Calculated properties

PdS3Si (space group No. 12), -2.25% uniaxial strain along [010], other dimensions held
functional: HSE
calculated smallest direct gap: 2.531 eV